Calculated properties

At the HSE06 (partly with r2SCAN force constants) + T-matrix level, Mg on Ge's site in zinc-blende GeSi (space group F-43m) (ordered model, neutral, 2 unpaired electrons) (remark: not checked against measurements; leaves out scattering by the defect's spin or reorientation; the change in the bonds probably reaches beyond the atoms calculated; rough, as its electronic state depends on the k-points; the real, disordered material conducts heat much less well) shows a lowest phonon scattering resonance frequency (sharp or broad) from phase-shift analysis of 2.4 THz.

At the HSE06 (partly with r2SCAN force constants) + T-matrix level, As on the Si site (As_Si) in 4H-silicon carbide (4H polytype, quasi-cubic (k) Si site, charge +1) (remark: not checked against measurements; the defect's scattering is probably a little low; a charged defect's resonance can depend on the cell's size) shows a lowest phonon scattering resonance frequency (sharp or broad) from phase-shift analysis of 7.4 THz.

According to r2SCAN + T-matrix, Si on the Ga site (Si_Ga) in zinc-blende gallium arsenide (space group F-43m) (charge +1) (remark: not checked against measurements; the defect's scattering is probably a little low; a charged defect's resonance can depend on the cell's size) has a lowest phonon scattering resonance frequency (sharp or broad) from phase-shift analysis of 3.5 THz.

At the r2SCAN + T-matrix level, Ir on the Zn site (Ir_Zn) in indium gallium zinc oxide (ZnInGaO₄) (space group R3m) (ordered model, charge +3) (remark: not checked against measurements; the defect's scattering is probably a little low; a charged defect's resonance can depend on the cell's size; the real, disordered material conducts heat much less well) shows a lowest phonon scattering resonance frequency (sharp or broad) from phase-shift analysis of 2.3 THz.